Computed values

compound & symmetry & system & method & remark & result \\
\hline
Al$_4$FeLa & Pmma & lead substitutional on aluminum (next to 6 Al, 2 Fe and 4 La), 1 in 16 & HSE06 & - & substitution energy 0.37 eV \\
FrBrCl$_3$ & P1 & neutral bromine-on-chlorine antisite (site 4 of 6), 30-atom cell & HSE06 & - & theoretical widest DOS gap near the Fermi level E$_F$ 3.689 eV; theoretical gap between the highest occupied and lowest unoccupied levels 3.689 eV \\
HfBa$_6$O$_8$ & Fm$\bar{3}$m & neutral native barium interstitial, 30-atom cell & r²SCAN & - & greatest distance moved by any host atom 0.077 Å \\
Ni$_4$Ti$_3$ & R$\bar{3}$ & - & PBEsol+DMFT & - & largest screened d-shell local moment in the paramagnetic phase 0.107 Bohr magnetons; instantaneous d-shell moment (maximum over sites) 1.629 Bohr magnetons \\
In4PAs2Sb & P-42m & neutral As-on-Sb antisite, 32-atom cell, from the pure elements & SOGGA & doubtful: it includes the strain energy of another functional's geometry & defect formation enthalpy ΔH$_f$ -0.32 eV \\
In$_2$Cu$_6$Au & C2/m & - & PET-OMat-S (machine-learned potential) & - & formation energy per atom 0.00 eV/atom \\
CrLiBr$_4$ & P2/m & - & vdW-DF-C09 & - & theoretical E$_{gap}$ 0.78 eV \\
BaAu2SiSe4 & I222 & neutral Ba vacancy, 32-atom cell, from the pure elements & PBEsol & - & defect formation enthalpy ΔH$_f$ 5.43 eV \\
GeSiC & P1 & neutral hydrogen interstitial, 48-atom cell & r²SCAN & - & near-Fermi-level density of states (DOS, window half-width ≈ 0.4 eV) 0.084 states/eV per atom \\
Al$_2$S$_2$Se & C2/m & - & LDA & - & reciprocal of the direction-averaged inverse hole effective mass 0.629 m0 \\
Hf4ZrSSe9 & P3m1 & neutral Se vacancy (site 3 of 9), 45-atom cell, from the pure elements & rVV10 & - & defect formation enthalpy ΔH$_f$ 3.52 eV \\
Cu$_2$NiCo$_2$ (110) & I4mm & 3.5 Å film & PBEsol & - & theoretical E$_{gap}$ 0.00 eV \\
Mn$_2$MgCl$_6$ & C2/m & neutral manganese-site vacancy, 36-atom cell & LDA & not the ground state & net spin magnetization integrated over the cell 33 Bohr magnetons; highest spin magnetic moment among all atomic sites 4.769 Bohr magnetons \\
AcHO$_2$ (100) & P2$_1$/m & 13.0 Å film & PBEsol & - & electron affinity χ 1.53 eV \\
ZnRu$_4$Ti$_5$ & P4/mmm & - & r²SCAN & - & near-Fermi-level density of states (DOS, window half-width ≈ 0.4 eV) 0.321 states/eV per atom \\
Cu$_3$Ni$_3$Co & R3m & silver substitutional on copper (next to 9 Cu and 3 Ni), 8.33% Ag & r²SCAN & - & a 2.499 Å; lattice constant c 43.37 Å; average of the 12 shortest interatomic distances from the doping site 2.555 Å; volume change per atom 2.116 % \\